Computed values

melt-quenched amorphous InGaZnO4 (quench rate 3 K/ps), Ga atom (bonded to 4 O and 1 H; to 4 O without the defect; 1.88 Å from the defect) at interstitial H (charge -1; as H on metal; nearest metals In at 1.8 Å, Ga at 1.9 Å, Ga at 2.5 Å, Ga at 2.8 Å and In at 3.8 Å)
functional: LAK on r²SCAN geometries
remark: such values missed their lab check; a learned potential made the glass; usually not the lowest form at this charge; includes a lasting rearrangement of the glass
C_Q (e²qQ/h) of ⁷¹Ga: 4.5 MHz